Q: What does r2SCAN meta-GGA give for CoPt9Zn2 (#123)?
A: The mean Bader basin volume V_Bader of Co is 9.7 Å³, the mean Bader basin volume V_Bader of Pt is 16.3 Å³ and the mean Bader basin volume V_Bader of Zn is 9.7 Å³.

Task: estimate the r2SCAN meta-GGA result for ordered Sn0.125Ge0.875 (#215).
Answer: mean Bader basin volume V_Bader of Sn 27.6 Å³ and mean Bader basin volume V_Bader of Ge 23.9 Å³

Task: estimate the r2SCAN meta-GGA result for low-cristobalite AlPO4.
Answer: mean Bader basin volume V_Bader of Al 3.5 Å³, mean Bader basin volume V_Bader of P 2.7 Å³ and mean Bader basin volume V_Bader of O 19.3 Å³

Q: What does r²SCAN+rVV10 give for Cs3LiMg2Br8 (#164)?
A: The mean Bader basin volume V_Bader of Cs is 39.9 Å³, the mean Bader basin volume V_Bader of Li is 4.0 Å³, the mean Bader basin volume V_Bader of Mg is 6.3 Å³ and the mean Bader basin volume V_Bader of Br is 44.6 Å³.